Computed values

compound & symmetry & system & theory & remark & result \\
\hline
Pt2Si & I4/mmm & 0.2 at.% excess Si & PBEsol + transition-state theory with r2SCAN vibrations & the same calculation in r2SCAN missed its lab check on diffusion in compounds; a lower path may exist & Arrhenius activation energy at 300 °C of the net-transport (not tracer) diffusivity of Pt (along c) 1.17 eV; log10 of the net-transport (not tracer) diffusivity of Pt in cm²/s at 100 °C (along c) -21.3; log10 of the net-transport (not tracer) diffusivity of Pt in cm²/s at 300 °C (along c) -15.8; log10 of the net-transport (not tracer) diffusivity of Pt in cm²/s at 400 °C (along c) -14.3 \\
PtAl intermetallic & P2$_1$3, cubic & Al-rich by 0.2 at.% & RPBE + transition-state theory with r2SCAN vibrations & the same calculation in r2SCAN missed its lab check on diffusion in compounds; a lower path may exist & Arrhenius activation energy at 300 °C of the net-transport (not tracer) diffusivity of Pt 2.42 eV; log10 of the net-transport (not tracer) diffusivity of Pt in cm²/s at 100 °C -34.9; log10 of the net-transport (not tracer) diffusivity of Pt in cm²/s at 300 °C -23.5; log10 of the net-transport (not tracer) diffusivity of Pt in cm²/s at 400 °C -20.4 \\